Calculated properties

Crystal; Symmetry; Case; Theory; Negative of the reaction energy with solid Cu [eV per Cu atom]; Relative mass increase Δm/m_0 for the first Cu uptake step [%]; Driving force (−ΔE) for reaction with solid Si [eV per Si atom]; Relative mass increase Δm/m_0 for the first Si uptake step [%]
cubic Tc3PaC; Pm-3m, cubic; species: Cu Si; r²SCAN; 0; 0.0; 1.20; 6.0